{"compound": "the Σ7 (21-30)[0001] symmetric tilt grain boundary in hcp Ru", "system": "pulled along its normal at 0 K with the lateral lattice held, 54-site bicrystal 4.3 Å across at its narrowest with boundaries 12 Å apart, 450 eV cutoff", "method": "DFT-r2SCAN", "mean lateral stress at the peak normal stress (tension positive) [GPa]": 16.7, "shear stress on the boundary plane at the peak normal stress [GPa]": 0.0}
{"compound": "substitutional Ag at the Σ5(210)[001] symmetric tilt grain boundary in fcc Cu", "system": "one Ag atom per 0.14 nm² of GB area, tension normal to the GB at 0 K, lateral lattice parameters fixed, 30-site bicrystal, minimum width 3.6 Å, GB spacing 12 Å", "method": "DFT-r2SCAN", "mean lateral stress at the peak normal stress (tension positive) [GPa]": 10.3, "shear stress on the boundary plane at the peak normal stress [GPa]": 0.0}